Simulation summary

With r²SCAN, we obtain for Ru replacing Sc at the coincidence heterointerface of Al3Sc(111) and the Ta-terminated (0001) face of WC-prototype TaN (one solute per 0.87 nm² of interface, lattice-matched at 1:4 surface cells with a 0° twist, mismatch strain of -1.6% and -1.6% taken up by TaN) (remark: not checked against measurements; an idealized interface, with no sites tried inside the TaN; the host has moments that may be an artifact; the conductor would break within itself first) a free-surface segregation energy from a substitutional site in bulk Al3Sc (negative if bound) (solute on the TaN fracture surface) of 0.73 eV. With r²SCAN, we obtain for cubic ZnS (F-43m) doped with Cl on 6.25% of the S sites (1.6×10²¹ cm⁻³) (periodically repeated neutral dopants, lattice constants fixed at the undoped r2SCAN values, no SOC) (remark: not checked against measurements; the sampled k-points may miss some valleys) a Fermi level above the conduction band edge of 1.134 eV.